{"formula": "intermetallic Ce₃FeSn", "sg": "Pm3̄m, no. 221", "xc": "PET-OMat-S (machine-learned potential)", "lowest optical phonon at the zone centre (negative if imaginary) [cm⁻¹]": 59.48}
{"formula": "strontium bismuth lead oxide (SrBi₂PbO₆)", "sg": "R3, no. 146", "xc": "hybrid DFT (HSE06)", "calculated smallest direct gap [eV]": 3.121, "median energy of the optical transitions [eV]": 6.809}
{"formula": "Au₂GeO₃", "sg": "Imm2, no. 44", "xc": "r2SCAN+D3(BJ)-ATM", "density of states within about 0.2 eV of the Fermi level [states/eV per atom]": 0.077}
{"formula": "intermetallic YScZr₆Cu₄", "sg": "I4mm, no. 107", "xc": "DFT (r2SCAN)", "density of states within about 0.4 eV of the Fermi level [states/eV per atom]": 0.897}
{"formula": "titanium phosphide (Ti₄P₅)", "sg": "I4/m, no. 87", "xc": "optB88-vdW", "remark": "doubtful: it includes the strain energy of another functional's geometry", "energy of formation [eV per atom]": -0.97}
{"formula": "rutile vanadium dioxide", "sg": "P4₂/mnm, no. 136", "case": "spins parallel", "xc": "WC", "net moment [μB per atom]": 0.33}
{"formula": "Mg2STe", "sg": "P-4m2", "xc": "hybrid DFT (HSE06)", "calculated band gap [eV]": 2.49}
{"formula": "ordered Sn₀.₅Ge₀.₅Pb₂", "sg": "Cm, no. 8", "case": "-2% uniaxial strain along [010]", "xc": "WC", "calculated band gap [eV]": 0.00}
{"formula": "intermetallic TaCo₄Cu", "sg": "F4̄3m, no. 216", "case": "+4.5% biaxial strain in the (001) plane, other dimensions held", "xc": "BEEF-vdW", "remark": "doubtful", "net moment [μB per atom]": 0.66}
{"formula": "VSnS₃Se", "sg": "Ima2, no. 46", "xc": "hybrid DFT (HSE06)", "calculated band gap [eV]": 0.00}
{"formula": "intermetallic Pt₉LiAg₂", "sg": "P3̄m1, no. 164", "case": "+1.6% biaxial strain in the (0001) plane, other dimensions held", "xc": "DFT (r2SCAN)", "mean distance to the nearest neighbour [Å]": 2.769, "shortest distance from Pt to its first shell of neighbours [Å]": 2.753, "longest distance from Pt to its first shell of neighbours [Å]": 2.866}
{"formula": "ordered CsK₀.₅Rb₀.₅Se₃", "sg": "Cm, no. 8", "xc": "DFT (r2SCAN)", "mean electron mass [electron masses]": 0.55}